1. Ti2TaMoSe8 [Pmm2], Mn substituting for Ti (site 1 of 2), 1 in 4: rev-vdW-DF2 density of states within about 0.4 eV of the Fermi energy 0.457 states/eV per atom, spin polarization near the Fermi level -15.61 %, cell spin magnetic moment 2.921 Bohr magnetons, largest atomic spin magnetic moment 2.648 Bohr magnetons
2. barium chloride, (10-10)-oriented film, thickness of about 14 Å, with substitution of the outermost Cl by F: GGA-PBEsol avg. NN distance r_NN 2.954 Å, vertical distance between the top and bottom atoms 13.30 Å, substituent–host NN distance in the slab 2.482 Å
3. hexagonal ordered W0.5Mo0.5Se2 [P-6m2], Ta substituting for W, on 1 of 4 sublattice sites: r2SCAN+D3(BJ) substitution energy E_sub -0.82 eV
4. NbWMoS6 [Cm], sheet, 1 layer: rev-vdW-DF2 (remark: doubtful: it includes the strain energy of another functional's geometry) E_form -1.05 eV atom⁻¹
5. orthorhombic VPtNi [Imm2]: PET-OMat-S (machine-learned potential) E_form -0.43 eV atom⁻¹
6. ε-gallium selenide: revPBE+D3(BJ) computed E_g (direct) 0.854 eV [experiment: smallest direct gap = 2.03 eV (ε, single crystal, optical absorption)]
7. monoclinic BaCa5 [C2/m]: GGA-PBE mean atomic volume 45.3 Å³/atom
8. Ge3Si3N8 [Cc], Bi substituting for Ge (site 3 of 3), 1 in 6: GGA-PBE (remark: doubtful: the moment doesn't fit the electron count, so bands are partly filled on this k-mesh) cell spin magnetic moment 0.500 Bohr magnetons, largest atomic spin magnetic moment 0.080 Bohr magnetons
9. GeBi2Se2Te2 [R3m], sheet, 1 layer: rev-vdW-DF2 (remark: doubtful) ionisation energy 4.65 eV
10. MgZn4Te5 [Cm], Sb substituting for Te (site 5 of 5), 1 in 15: GGA-PBEsol (remark: doubtful) substitution energy E_sub 1.46 eV
11. orthorhombic MnCoNi2 [Pmmm], (110) surface plane, 6.2 Å thick: GGA-PBE computed bandgap 0.00 eV
12. monoclinic MnPtS4 [P2/m], isolated sheet, number of layers: 2: rev-vdW-DF2 ionisation energy 5.93 eV
13. Heusler LiPd2Ge, neutral Pd-on-Ge antisite defect, 32-site supercell: r²SCAN density of states within about 0.4 eV of the Fermi energy 0.420 states/eV per atom
14. cubic K2AgGaF6 [Fm-3m]: GGA-PBE computed bandgap 2.16 eV
15. orthorhombic nickel germanide [Pnma], (010) surface plane, 3.5 Å thick: GGA-PBE specific surface energy 1.18 J/m²
16. rhombohedral GeSb2SeTe3 [R3m]: DFT-LDA (remark: without LO-TO splitting) ω_max(Γ) 188 cm-1